Calculated properties

Calculations on Ti4AlSnC2 (space group P-6m2) with PET-OMat-S (machine-learned potential) yield a volume of 14.5 Å³ per atom.

Calculations on Cr4FeIr4 (space group Imm2) with PBEsol yield a volume of 12.5 Å³ per atom.

Calculations on H2VO3 (space group C2/c) (no spin) with r2SCAN+D3(BJ) (remark: doubtful) yield a volume of 7.9 Å³ per atom.

Calculations on LiAgPb2Te2F2 (space group P-4m2) with LDA yield a volume of 20.7 Å³ per atom.